First-principles data

CrPO4F (C2/c, monoclinic) / r2SCAN+U / bulk/shear modulus ratio: 2.17 / longitudinal wave velocity: 6.31 km s⁻¹ / transverse wave speed c_T: 3.37 km s⁻¹ / mean sound speed: 3.77 km s⁻¹ / Debye temperature T_D: 494 K / lower limit of lattice thermal conductivity: 1.4 W m⁻¹ K⁻¹
Fe3Co2Al3 (R3m) / r²SCAN / magnetic moment per atom: 0.00 μB/atom
Mn3VP4O16 (Pm, monoclinic) / r2SCAN+U shifted to the HSE06 gap / computed offset of the absorption onset above the band gap: 0.30 eV / energy at which direct absorption first reaches 10 per micrometre: 2.06 eV / direct-transition absorption coefficient α(589 nm): 20 per μm / theoretical maximum power conversion efficiency of a 0.5 μm thick solar cell from direct absorption: 19.0 %
ZrNiPdAl intermetallic (P-3m1, trigonal) / r²SCAN / Zr 4d electron count per atom (filled states): 3.0 / occupied Zr 4d band center relative to the Fermi level: -2.43 eV / Ni 3d electron count per atom (filled states): 8.8 / occupied Ni 3d band center relative to the Fermi level: -2.18 eV / Pd 4d electron count per atom (filled states): 9.2 / occupied Pd 4d band center relative to the Fermi level: -3.90 eV